compound, system, method, remark, ¹¹⁵In quadrupole coupling C_Q (eQV_zz/h) [MHz]
amorphous InGaZnO4, "In atom (bonded to 5 O; 3.92 Å from the defect) at interstitial H (charge -1; as H on metal; nearest metals Zn at 1.6 Å, Zn at 1.8 Å, Ga at 2.6 Å, Zn at 2.7 Å and In at 3.2 Å)", HSE06 on r2SCAN geometries, "such values missed their lab check, which had only other elements; a learned potential made the glass; usually not the lowest form at this charge; the sign means little, as η is near 1", 165